Computed values

According to optB86b-vdW, SrZnTaO4 in I4mm has a density of states within about 0.2 eV of the Fermi level of 0.325 states/eV per atom. At the PW91 level, CuNiSeTe in R3m, #160 (under 12 GPa pressure) shows a density of states within about 0.2 eV of the Fermi level of 0.563 states/eV per atom and a mean Fermi velocity of 5.417 10⁵ m/s.